DFT results

Task: estimate the r2SCAN+rVV10 result for sulvanite Cu<sub>3</sub>NbSe<sub>4</sub> (space group P-43m, No. 215) (remark: without LO-TO splitting).
Answer: highest zone-center phonon 317 cm-1